Calculated properties

Task: estimate the r2SCAN+rVV10 result for C4H9NO3 (P212121).
Answer: avg. Bader charge (C) 0.64 e, avg. Bader charge (H) 0.27 e, avg. Bader charge (O) -1.25 e and avg. Bader charge (N) -1.19 e

Q: What does r²SCAN give for Ta2CuLaO7Cl (P4/mmm)?
A: The avg. Bader charge (La) is 2.20 e, the avg. Bader charge (Cu) is 1.22 e, the avg. Bader charge (Ta) is 3.01 e, the avg. Bader charge (O) is -1.26 e and the avg. Bader charge (Cl) is -0.61 e.